{"compound": "t-zirconium dioxide(101) surface", "system": "11.8 Å slab", "method": "GGA-PBE", "remark": "doubtful: it includes the strain energy of another functional's geometry", "surface energy [J/m²]": 0.93, "expt.": "ZrO2 (tetragonal, P42/nmc): mean surface energy 0.9 J/m² (nanostructure, surface enthalpy, nanocrystalline samples, area from XRD crystallite size, oxide melt solution calorimetry)"}
{"compound": "wurtzite InP", "space_group": "P63mc", "system": "(10-10) surface, 14.2 Å film", "method": "GGA-PBE", "remark": "doubtful: it includes the strain energy of another functional's geometry", "surface energy [J/m²]": 0.54, "expt.": "InP (F-43m): surface energy 0.86 J/m² (single crystal, (110) face, indentation bend fracture)"}
{"compound": "GaAl2AsSb2", "space_group": "P3m1", "system": "(11-20) surface, 8.6 Å film", "method": "GGA-PBEsol", "remark": "doubtful: it includes the strain energy of another functional's geometry", "surface energy [J/m²]": 0.60}
{"compound": "Sc₂InN₃(110) surface", "space_group": "I4/mmm", "system": "6.8 Å slab", "method": "SevenNet-0 (machine-learned potential)", "surface energy [J/m²]": 0.94}